First-principles data

| crystal | theory | minimum atom–atom distance between film and substrate [angstrom] | interfacial dipole energy [eV] |
|---|---|---|---|
| Cu3Au(111) [Pm-3m]/Sc2O2S(0001) [P63/mmc] | r²SCAN+rVV10 | 2.07 | 1.04 |